Computed values

formula, case, theory, fractional contribution of the defect's boron atom to the kinetic energy of the mode, fraction of the mode's kinetic energy on one N atom 1.52 Å from the defect B atom, fraction of the mode's kinetic energy on one N atom 1.51 Å from the defect B atom, fraction of the mode's kinetic energy on one N atom 1.55 Å from the defect B atom, angle between the c axis and the displacement of the defect B atom [degrees]
wurtzite gallium(III) nitride, "B-In pair (B_Ga–In_Ga), charge +1, C1 symmetry, local vibrational mode: the 2nd highest of 9", r²SCAN, 0.59, 0.20, 0.11, 0.05, 89